Computed values

transition-state theory on r2SCAN+rVV10 predicts that the reaction MoO2Cl2 → MoO2Cl* + Cl* at a full inhibitor layer of iodoethane (bound by EtI → C2H5* + I*; 1.7 per nm²) on clean (100) surface of TiN (1.78 nm² periodic slab, gas held at 10 Pa) (remark: not checked against measurements; the product can fall back, so it assumes a further step that takes 1 s; with estimated vibrations) has a log10 of the site-normalised net rate (s⁻¹) at 250 °C, parallel reactions not considered of -1.0, a log10 of the site-normalised net rate (s⁻¹) at 400 °C, parallel reactions not considered of -0.5 and a log10 of the site-normalised net rate (s⁻¹) at 550 °C, parallel reactions not considered of -0.2.
transition-state theory on r2SCAN+rVV10 gives the reaction O-H* + Ru(EtCp)(dmpd) → O-Ru(EtCp)* + Hdmpd (Ru(EtCp)(dmpd) = (2,4-dimethylpentadienyl)(ethylcyclopentadienyl)ruthenium) on amorphous TiO2 with 4.1 OH per nm² (1.46 nm² cell, gas at 10 Pa) (remark: this method missed its lab check on sticking probabilities; a lower path may exist; an upper limit; one patch of a glass that a learned potential made) a log10 of the site-normalised net rate (s⁻¹) at 150 °C, parallel reactions not considered of 0.7, a log10 of the site-normalised net rate (s⁻¹) at 250 °C, parallel reactions not considered of 2.4, a log10 of the site-normalised net rate (s⁻¹) at 350 °C, parallel reactions not considered of 1.9 and a log10 of the site-normalised net rate (s⁻¹) at 450 °C, parallel reactions not considered of 1.4.
transition-state theory on ωB97M-V//r2SCAN+rVV10 gives the reaction O-H* + Mo(NMe2)4 → O-Mo(NMe2)3* + HNMe2 (Mo(NMe2)4 = tetrakis(dimethylamido)molybdenum) on amorphous HfO2 with 6.7 OH per nm² (1.19 nm² cell, gas at 10 Pa) (remark: r2SCAN+rVV10 missed its lab check on sticking probabilities; a spin crossing wasn't calculated; a structure isn't fully relaxed; its electronic state is in doubt; one patch of a glass that a learned potential made; the path was followed in a higher electronic state) an Arrhenius activation energy of the surface reaction starting from the adsorbed state at 250 °C of 0.21 eV and a log10(k/s⁻¹) from the adsorbed state at 250 °C of 11.2.
rev-vdW-DF2//r2SCAN+rVV10 predicts that the reaction [C6H5N]H* + Mo(NtBu)2(NMe2)2 → [C6H5N]Mo(NtBu)2(NMe2)* + HNMe2 (Mo(NtBu)2(NMe2)2 = bis(tert-butylimido)bis(dimethylamido)molybdenum) at a full inhibitor layer of aniline (bound by aniline → C6H6N* + ½ H2; 2.7 per nm²) on bare W(110) (1.48 nm² cell) (remark: not checked against measurements) has a final-state energy with products adsorbed, relative to reactants at infinite separation of -0.92 eV and an overall reaction energy, separated reactants to separated products of -0.42 eV.
transition-state theory on rev-vdW-DF2//r2SCAN+rVV10 gives the reaction Ge-H* + SiH3Cl → Ge-Cl* + SiH4 on Si0.5Ge0.5(100)-(2×1) with the dangling bond of each dimer atom saturated by one H (1.22 nm² periodic slab, gas held at 10 Pa) (remark: this method missed its lab check on sticking probabilities; one random arrangement of the alloy) a log10 of the site-normalised net rate (s⁻¹) at 150 °C, parallel reactions not considered of -13.0, a log10 of the site-normalised net rate (s⁻¹) at 250 °C, parallel reactions not considered of -10.3, a log10 of the site-normalised net rate (s⁻¹) at 350 °C, parallel reactions not considered of -8.4 and a log10 of the site-normalised net rate (s⁻¹) at 450 °C, parallel reactions not considered of -7.0.
transition-state theory on r2SCAN+rVV10 predicts that bis(cyclopentadienyl)nickel adsorbed on a full inhibitor layer of aniline (bound by aniline → C6H6N* + ½ H2; 1.9 per nm²), less one molecule per cell, on bare Ru(0001) (1.57 nm² cell, gas at 10 Pa) (remark: not checked against measurements; with estimated vibrations) has a log10 of the equilibrium site occupancy (fraction of sites) by the intact molecule at 250 °C, neglecting reactions of 0.0.
r2SCAN+rVV10 predicts that the reaction AlMe3 → C3H8Al* + H* (by C-H scission; AlMe3 = trimethylaluminium) on disordered RuO2 layer on Ru(0001), with 3.8 OH per nm² (a model of ruthenium's native oxide) (1.57 nm² cell) (remark: a structure isn't fully relaxed; one patch of a glass that a learned potential made; other bonds change too; the reference surface relaxed to a lower form) has a H–O separation at the saddle point for the bond that forms of 1.08 Å, a dTS(C–H) of the bond cleaved in the reaction of 1.65 Å and a lower bound for the imaginary normal-mode frequency of the first-order saddle point of 813 1/cm.
r2SCAN+rVV10 gives the reaction O-H* + HfCl4 → O-HfCl3* + HCl at a full inhibitor layer of pyridine (bound by pyridine → C5H4N* + H*; 2.0 per nm²) on amorphous MoO3 with 4.1 OH per nm² (a model of molybdenum's native oxide) (1.46 nm² cell) (remark: not checked against measurements; one patch of a glass that a learned potential made) an overall reaction energy, separated reactants to separated products of -1.07 eV.
transition-state theory on HSE06-D3(BJ)//r2SCAN+rVV10 predicts that the reaction Ru(tmm)(CO)3 → Ru(tmm)(CO)2* + CO (Ru(tmm)(CO)3 = tricarbonyl(trimethylenemethane)ruthenium) at a full inhibitor layer of bis(dimethylamino)dimethylsilane (bound by SiMe2(NMe2)2 + H* → SiC4H12N* + C2H7N; 0.7 per nm²) on SiOCH model surface of methylated a-SiO2 (2.8 Si-CH3/nm², 1.4 OH/nm²) (1.45 nm² periodic slab, gas held at 10 Pa) (remark: not checked against measurements; a spectator ligand has slipped on or left its metal; from a constrained structure, not a true saddle; one patch of a glass that a learned potential made; the constraint may raise the top; the slab may have a lower form; the true top may be higher; with estimated vibrations) has a log10(k/s⁻¹) from the adsorbed state at 250 °C of -11.1.
r2SCAN+rVV10 predicts that HfCl4 adsorbed on a full inhibitor layer of butylsilane (bound by SiH3(nBu) → SiC4H11* + ½ H2; 6.1 per nm²), less one molecule per cell, on bare Cu(111) (1.48 nm² cell) has a nearest-neighbor distance from the molecule's Hf to inhibitor H of 3.31 Å, a height of the precursor's Hf relative to the undisturbed layer's topmost non-H atom of 1.4 Å and a net Bader charge on the adsorbed molecule of 0.01 e.
r2SCAN+rVV10 predicts that the reaction N-H* + Ru(dmbd)(CO)3 → N-Ru(CO)3(dmbd·H)* (Ru(dmbd)(CO)3 = tricarbonyl(2,3-dimethylbutadiene)ruthenium) on Si(100)-(2×1), with one NH2 and one H on each dimer, and every NH2 on the same side of the row (1.18 nm² cell) (remark: not checked against measurements) has a final-state energy with products adsorbed, relative to reactants at infinite separation of 0.56 eV.
HSE06-D3(BJ)//r2SCAN+rVV10 predicts that the reaction O-H* + MoF6 → O-MoF5* + HF on GaN(0001) with 3/4 ML OH and 1/4 ML H2O on the top-layer Ga atoms (1.05 nm² periodic slab model) (remark: not checked against measurements; the polar slab has an unscreened field; the slab has a lower form) has a final-state energy with products adsorbed, relative to reactants at infinite separation of -1.42 eV, an overall reaction energy, separated reactants to separated products of -0.60 eV, a ΔE_rxn (separated reactants → separated products, surface annealed) of -1.05 eV and a desorption energy of the gaseous by-product of 0.82 eV.